Calculated properties

Compound  Space group  System  Theory  Remark  Result  measured
intermetallic Hf<sub>3</sub>ReOs<sub>3</sub>Ir<sub>9</sub>  Fm-3m  -  r²SCAN  -  calculated E<sub>g</sub> 0.00 eV  -
Fe<sub>3</sub>O<sub>4</sub> (iron oxide)  Imma  double counting: fixed, bands: pbesol, kelvin: 600  PBEsol+DMFT at 600 K with a fixed double counting, paramagnetic  -  gap in the paramagnetic DMFT spectral function 0.0 eV; largest long-lived local moment of the paramagnet along a single axis from dynamical mean-field theory 4.01 μB; max. local √⟨m_z²⟩ (DMFT) 4.08 μB  -
Ti3RuO8  Cm  -  r²SCAN+U  -  crystal density 4.91 g/cc; energy relative to competing phases 27 meV/atom  -
BaTiP<sub>2</sub> (barium titanium phosphide)  C2/c  -  r²SCAN  -  mean atomic volume 27.9 Å3/atom  -
Ge1 O1 S4 V3  P-1  -  r²SCAN+rVV10  -  crystal density 4.12 g/cc; energy relative to competing phases 98 meV/atom; atomization energy per atom 5.04 eV atom⁻¹; DOS(E<sub>F</sub>) 0.16 per eV per atom  -
BaNi<sub>2</sub>HfO<sub>6</sub> (barium nickel hafnium oxide)  P1  -  r²SCAN+U  -  crystal density 7.20 g/cc; energy relative to competing phases 57 meV/atom  -
O5 Pd2 S1  I4<sub>1</sub>/a  -  r²SCAN+rVV10  -  formation energy -0.95 eV atom⁻¹  -
Mn<sub>3</sub>CoP<sub>3</sub> (manganese cobalt phosphide)  P4/nmm  -  r²SCAN+rVV10  -  mean atomic volume 13.4 Å3/atom  -
LiMnGe  F-43m  -  r²SCAN  -  magnetic energy difference ΔE = E<sub>other</sub> − E<sub>FM</sub> (lowest-energy other order) 185 meV per magnetic atom  -
intermetallic MgRu  P2<sub>1</sub>  -  r²SCAN  -  mean atomic volume 16.0 Å3/atom  -
Mg<sub>3</sub>GaN<sub>3</sub> (magnesium gallium nitride)  P2/m  -  r²SCAN  -  calculated E<sub>g</sub> 2.02 eV  -
ZrMo<sub>2</sub>O<sub>8</sub> (zirconium molybdenum oxide)  C2/c  (110) surface  r²SCAN  -  ionization energy 9.21 eV  -
B6 Cl1 Co2 F2 N1 O12  R-3  -  r²SCAN+U+rVV10  -  mean atomic volume 10.2 Å3/atom  -
RbNaCoMnSe3  C2/c  -  r²SCAN  -  formation energy -0.94 eV atom⁻¹  -
Mn5NiSi6  P21/m  -  r²SCAN  -  net magnetic moment μ 0.00 μB/atom  -
In2 Se2 Te1  I4<sub>1</sub>md  -  r²SCAN+rVV10  -  bulk modulus K 18 GPa  -
CoHfS<sub>3</sub> (cobalt hafnium sulfide)  R-3m  -  r²SCAN+rVV10  -  net magnetic moment μ 0.00 μB/atom  -
Au1 Cr1 Cs1 Fe1 O9 V2  P2<sub>1</sub>/m  -  a learned potential, on a structure that the potential relaxed and DFT didn't  -  mean atomic volume of the structure optimised with a machine-learned potential and not with DFT 14.85 Å3/atom; ΔE<sub>f</sub> with both energy and relaxation from an ML potential instead of DFT -2.006 eV atom⁻¹; energy relative to competing phases from a machine-learning potential, on a geometry optimized with the potential but not with DFT 79 meV/atom  -
FeNi7  Fm-3m  (331) surface  r²SCAN  -  surface energy γ 2.49 J/m²  -
NbGe<sub>3</sub> (niobium germanide)  Cmcm  -  r²SCAN  -  formation energy 0.03 eV atom⁻¹  -
Ba1 Mn1 Na2 O8 P2  P-3m1  -  r²SCAN+U  -  mean atomic volume 12.8 Å3/atom  -
Mo<sub>9</sub>Ge (molybdenum germanide)  P4/mmm  -  r²SCAN  -  formation energy 0.03 eV atom⁻¹  -
Al1 B12 La2 Mn3 Si4 Sr2  C2  -  r²SCAN  -  crystal density 4.45 g/cc; atomization energy per atom 5.43 eV atom⁻¹; DOS(E<sub>F</sub>) 0.217 per eV per atom  -
MgSiO3  Pnma  -  r²SCAN  -  formation energy -3.02 eV atom⁻¹  MgSiO3 (enstatite, Pbca): formation enthalpy = -1549 kJ/mol (298 K)
Na2 O7 Se2  P-1  -  derived from DFT (r²SCAN)  -  starting DFT (r2SCAN) gap for G0W0 3.99 eV  -
PtAu<sub>2</sub>MoO<sub>6</sub> (platinum gold molybdenum oxide)  Pca2<sub>1</sub>  no spin  r²SCAN  -  mean atomic volume 13.1 Å3/atom  -
AgInSe<sub>2</sub> (silver indium selenide)  P3m1  -  r²SCAN+rVV10  -  bulk modulus K 64 GPa  AgInSe2 (chalcopyrite, I-42d): bulk modulus = 42 GPa
Cr<sub>5</sub>Ge (chromium germanide)  Cmmm  -  r²SCAN  -  mean atomic volume 13.5 Å3/atom  -
AgZn<sub>2</sub>InSe<sub>4</sub> (silver zinc indium selenide)  Pc  -  HSE06  -  calculated E<sub>g</sub> 1.54 eV  -
MoPt<sub>3</sub>P<sub>5</sub> (molybdenum platinum phosphide)  P2<sub>1</sub>/c  -  r²SCAN+rVV10  -  formation energy -0.61 eV atom⁻¹  -
CrGe4  P-3m1  -  r²SCAN  -  crystal density 5.46 g/cc; energy relative to competing phases 30 meV/atom; atomization energy per atom 3.77 eV atom⁻¹; DOS(E<sub>F</sub>) 0.05 per eV per atom  -
AlRuO4  P2/c  -  r²SCAN  not an altermagnet  current spin polarization along the optimal direction 0.00 %; maximum altermagnetic splitting ΔE<sub>max</sub> 0.00 eV; average altermagnetic spin splitting 0.000 eV  -